At the r²SCAN level, orthorhombic SrRbCl3 [Pnma] shows a net moment of 0.00 μB per atom.

At the r²SCAN+rVV10 level, orthorhombic selenium(IV) oxide (SeO2) [Ama2] shows a net moment of 0.00 μB per atom.